{"formula": "hydroxylated hexagonal La2O3(0001) at a coverage of 10.0 OH per nm²", "case": "band of the bend of OH bonded to three La (one mode per cell) at the reacting site after the step O-H* + SiMe3(NMe2) → O-SiMe3* + HNMe2, in-plane cell area of 1.2 nm²", "xc": "DFT-PBEsol", "remark": "such values missed their lab check in r2SCAN+rVV10; one of several forms of this termination; the product may have lower forms", "ν̃_harm [cm^-1]": 521}
{"formula": "bixbyite yttria", "case": "Al_Y center, charge +2, C2 symmetry, local vibrational mode: the highest of 2, mainly a stretch of O-Al", "xc": "RPBE at r2SCAN's lattice", "remark": "its lab check passed, but had no case like this; may lie within the host's longitudinal optical band", "ν_harm [cm^-1]": 625}
{"formula": "β-Si3N4(0001) with surface densities of 6.0 nm⁻² for NH2 and 6.0 nm⁻² for NH", "case": "band of the wag of NH2 bonded to Si (mixed with the Si-N stretch of NH2 bonded to Hf and Si; one mode per cell) at the reacting site after the step N-H* + N-Hf(NH2)3* → (N)2Hf(NH2)2* + NH3 (earlier: HfCl4 binds at N-H and loses Cl as HCl, then NH3 replaces the grafted group's Cl with NH2, releasing HCl (three times)), in-plane cell area of 1.5 nm²", "xc": "rev-vdW-DF2", "remark": "such values missed their lab check in r2SCAN+rVV10; the product may have lower forms", "ν̃_harm [cm^-1]": 730}
{"formula": "Si(100)-(2×1)-H phase with all dimers doubly occupied as H–Si–Si–H", "case": "band of the C-N stretch of N bonded to C and Mo (mixed with the Mo-N stretch of N bonded to C and Mo; the 3rd highest in wavenumber of 3 such; 2 modes per cell) at the reacting site after the step Si-H* + Mo(NtBu)2(NMe2)2 → Si-Mo(NtBu)2(NMe2)* + HNMe2, in-plane cell area of 1.2 nm²", "xc": "r2SCAN+rVV10", "remark": "the product may have lower forms", "ω_harm (intensity-weighted mean) [cm^-1]": 600, "harmonic wavenumber with deuterium substituted for hydrogen [cm^-1]": 546}
{"formula": "2H-MoS2", "sg": "P63/mmc", "case": "O on S's site, 2H polytype, at the measured lattice, charge 0, C3v symmetry, local vibrational mode: the 3rd highest of 3, mostly of atoms other than the defect's O, in a phonon gap", "xc": "RPBE", "remark": "its lab check passed, but had no case like this", "ν_harm [cm^-1]": 245}
{"formula": "clean Mo(110)", "case": "band of the C-H stretch of CH3 bonded to Mo and Si (the highest in wavenumber of 3 such; 2 modes per cell) at the reacting site after the step SiHMe3 → SiMe3* + H*, in-plane cell area of 1.1 nm²", "xc": "rev-vdW-DF2", "remark": "such values missed their lab check in r2SCAN+rVV10; the product may have lower forms", "ω_harm (intensity-weighted mean) [cm^-1]": 2942}
{"formula": "α-cristobalite SiO2(101) with a single-silanol density of 4.9 nm⁻²", "case": "band of the rock of CH3 bonded to Si (the highest in wavenumber of 3 such; 2 modes per cell) at the reacting site after the step O-H* + SiMe3(OEt) → O-SiMe2(OEt)* + CH4, in-plane cell area of 1.6 nm²", "xc": "r2SCAN+rVV10", "remark": "such values missed their lab check in r2SCAN+rVV10; the product may have lower forms", "ω_harm (intensity-weighted mean) [cm^-1]": 838, "harmonic wavenumber with deuterium substituted for hydrogen [cm^-1]": 726}
{"formula": "bare Ru(0001)", "case": "band of the C-H stretch of CH2 bonded to C and two Ru (the higher in wavenumber of 2 such; 2 modes per cell) at the reacting site after the step Et* → CH2=CH2* + H* (earlier: Et is adsorbed alone), 1.0 nm² cell", "xc": "r2SCAN+rVV10", "remark": "such values missed their lab check in r2SCAN+rVV10; the product may have lower forms", "ω_harm (intensity-weighted mean) [cm^-1]": 3119, "Morse-corrected vibrational frequency [cm^-1]": 2987, "harmonic wavenumber with deuterium substituted for hydrogen [cm^-1]": 2300}
{"formula": "aluminum nitride", "case": "(B_Al + Ca_Al) complex, charge -1, Cs symmetry, local vibrational mode: the 3rd highest of 3, mostly of atoms other than the defect's B, in a phonon gap", "xc": "PBEsol at r2SCAN's lattice", "remark": "its lab check passed, but had no case like this", "ν_harm [cm^-1]": 598}
{"formula": "zinc-blende GaAs", "sg": "F-43m", "case": "N on As's site next to a vacancy of Ga, charge -3, C3v symmetry, local vibrational mode: the highest of 2, 2-fold degenerate", "xc": "DFT (r2SCAN)", "ν_harm [cm^-1]": 620, "harmonic wavenumber for a supercell of 64 lattice sites with single-k-point sampling [cm^-1]": 610, "harmonic LVM frequency (defect nitrogen as ¹⁵N instead of ¹⁴N) [cm^-1]": 601}
{"formula": "wurtzite GaN", "sg": "P63mc", "case": "Al on Ga's site next to interstitial Be, charge +2, Cs symmetry, local vibrational mode: the 2nd highest of 10 found about its light atoms", "xc": "HSE06 at r2SCAN's lattice", "remark": "further local modes may be missing", "ν_harm [cm^-1]": 842}
{"formula": "amorphous InGaZnO4 with 6.9 OH/nm²", "case": "band of the O-H stretch of weakly hydrogen-bonded OH bonded to Ga and In (one mode per cell) at the reacting site after the step O-H* + SiH3(NiPr2) → O-SiH3* + HNiPr2, in-plane cell area of 1.2 nm²", "xc": "DFT-PBEsol", "remark": "such values missed their lab check in r2SCAN+rVV10; one small patch, and a learned potential made the glass; the product may have lower forms", "ν̃_harm [cm^-1]": 3514}
{"formula": "hydroxylated α-Al2O3(1-102) with terminal and bridging OH densities of 4.1 and 4.1 nm⁻²", "case": "band of the bend of OH bonded to three Al (the 2nd highest in wavenumber of 4 such; one mode per cell) at the reacting site after the step O-H* + HfCl4 → O-HfCl3* + HCl, in-plane cell area of 1.2 nm²", "xc": "r2SCAN+rVV10", "remark": "such values missed their lab check in r2SCAN+rVV10; the product may have lower forms", "ν̃_harm [cm^-1]": 1126, "harmonic wavenumber with deuterium substituted for hydrogen [cm^-1]": 811}
{"formula": "bixbyite In2O3", "sg": "Ia-3", "case": "C on O's site next to Ti on In's site, charge +2, C1 symmetry, local vibrational mode: the highest of 2, mainly a stretch of O-C", "xc": "HSE06 at r2SCAN's lattice", "remark": "its lab check passed, but had no case like this", "ν_harm [cm^-1]": 1110}
{"formula": "amorphous HfO2 with 6.7 OH/nm²", "case": "band of the symmetric Hf-O stretch of O bonded to two Hf (one mode per cell) at the reacting site after the step O-H* + O-HfCl3* → (O)2HfCl2* + HCl (earlier: HfCl4 binds at O-H and loses Cl as HCl), in-plane cell area of 1.2 nm²", "xc": "r2SCAN+rVV10", "remark": "such values missed their lab check in r2SCAN+rVV10; one small patch, and a learned potential made the glass; the product may have lower forms", "ν̃_harm [cm^-1]": 610, "harmonic wavenumber with deuterium substituted for hydrogen [cm^-1]": 616}
{"formula": "clean Ir(111)", "case": "band of the bend of IrH bonded to 9 Ir and Si (mixed with the Si-Cl stretch of Cl bonded to Ir and Si; the lower in wavenumber of 2 such; one mode per cell) at the reacting site before the step SiH2Cl* → SiH2* + Cl* (earlier: SiH2Cl2 dissociates at its bond to Cl), in-plane cell area of 1.0 nm²", "xc": "rev-vdW-DF2", "remark": "such values missed their lab check in r2SCAN+rVV10; one H had left the Si atom beforehand, which the equation doesn't show", "ν̃_harm [cm^-1]": 343}
{"formula": "2H-tungsten disulphide", "sg": "P63/mmc", "case": "(Cl_S + H_i) complex, 2H polytype, at the measured lattice, charge -1, Cs symmetry, local vibrational mode: the highest of 5, mainly a stretch of W-H", "xc": "DFT-PBEsol", "ν_harm [cm^-1]": 1348}
{"formula": "2H-tungsten diselenide", "case": "(O_Se + V_Se) complex, 2H polytype, at the measured lattice, charge -1, Cs but nearly C3v symmetry, local vibrational mode: the 2nd highest of 3", "xc": "DFT (r2SCAN)", "ν_harm [cm^-1]": 493, "harmonic LVM frequency with the defect's ¹⁶O replaced by ¹⁸O [cm^-1]": 466}
{"formula": "clean Rh(111)", "case": "band of the C-H stretch of CH3 bonded to two Rh (the higher in wavenumber of 2 such; one mode per cell) at the reacting site after the step AlMe3 → AlMe2* + Me*, in-plane cell area of 1.0 nm²", "xc": "rev-vdW-DF2", "remark": "such values missed their lab check in r2SCAN+rVV10; the product may have lower forms", "ν̃_harm [cm^-1]": 2909}
{"formula": "Si0.5Ge0.5(100) decorated with OH on each dimer's Si atom and H on its Ge atom, zigzag along the row", "case": "band of the skeletal bend at Si bonded to three C and O (mixed with the motion of the slab's own bonds; one mode per cell) at the reacting site after the step O-H* + SiMe3(NMe2) → O-SiMe3* + HNMe2, in-plane cell area of 1.2 nm²", "xc": "DFT-PBEsol", "remark": "one random arrangement of the alloy; the product may have lower forms", "ν̃_harm [cm^-1]": 293}
{"formula": "4H-silicon carbide", "sg": "P63mc", "case": "(Cl_C + P_C) complex, 4H polytype, charge 0, Cs symmetry, local vibrational mode: the 3rd highest of 3, in a phonon gap", "xc": "RPBE at r2SCAN's lattice", "remark": "its lab check passed, but had no case like this", "ν_harm [cm^-1]": 641}
{"formula": "alpha-quartz GeO2", "sg": "P3121", "case": "vacancy of Ge next to interstitial H, charge -1, C1 symmetry, local vibrational mode: the 5th highest of 5, mostly of atoms other than the defect's H and O, in a phonon gap", "xc": "DFT (r2SCAN)", "remark": "its lab check passed, but had no case like this", "ν_harm [cm^-1]": 383, "harmonic LVM frequency with the defect's ¹⁶O replaced by ¹⁸O [cm^-1]": 382}
{"formula": "uncovered InP(110)", "case": "gain peak (mostly the umbrella of CH3 bonded to Si; the higher in wavenumber of 2 such) in the infrared difference spectrum (after less before, reacting groups only, field normal to the surface, 20 cm-1 line width) of the step SiMe3(NMe2) → SiMe3* + NMe2*, in-plane cell area of 1.5 nm²", "xc": "r2SCAN+rVV10", "remark": "the product may have lower forms", "ν̃_harm [cm^-1]": 1258}